Calculated properties

Compound & System & Method & Remark & C_Q (e²qQ/h) of ¹⁷O [MHz] \\
\hline
InGaZnO4 quenched into the amorphous state at 270 K ps⁻¹ & O atom (bonded to 1 In and 3 Zn; 3.61 Å from the defect) at interstitial H (charge -1; as a hydroxyl; nearest metals In at 2.5 Å, In at 2.5 Å, In at 2.8 Å, Zn at 2.8 Å and In at 3.0 Å) & LAK on r²SCAN geometries & such values missed their lab check; a learned potential made the glass; metals trap two of the electrons, and in HSE06 such forms are almost never as stable as charge +1 & 1.36 \\